DFT results

## bare monoclinic HfO2(-111), O atom (in C11H10Co2O5; bonded to C, and to Hf of the surface; one of 2 alike) of the adsorbed product of the step CCTBA → CO* + C11H10Co2O5* (CCTBA dissociates at its Co-C bond), coverage 0.76 per nm²
PBEsol ΔSCF on r2SCAN+rVV10 geometries results
remark: its lab check passed, but had no case like this; the product may have lower forms; less sure, as electrons probably drifted into a level that the hole pulls down
O 1s BE (vs. E_vac of the adsorbate-free surface, one-point calibration to experiment): 539.01 eV
binding energy offset of the oxygen 1s photoemission peak from the substrate's own peak: 3.35 eV

## hydroxylated α-cristobalite SiO2(101) (single silanols, 4.9 OH/nm²), surface O atom (bonded to H and Si, and to Hf of the adsorbate; level with the adsorbate-free surface's top heavy atom) beside the adsorbed product of the step O-HfCl3* + Me2NNH2 → O-HfCl2(NHNMe2)* + HCl (earlier: HfCl4 binds at O-H and loses Cl as HCl), coverage 0.61 × 10¹⁴ cm⁻²
r2SCAN ΔSCF on r2SCAN+rVV10 geometries results
remark: its lab check passed, but had no case like this; the product may have lower forms
O 1s BE (vs. E_vac of the adsorbate-free surface, one-point calibration to experiment): 539.19 eV
binding energy offset of the oxygen 1s photoemission peak from the substrate's own peak: 1.21 eV
O 1s initial-state shift vs. the substrate line: 1.07 eV
final-state relaxation term in BE(O 1s) − BE(substrate O 1s): 0.14 eV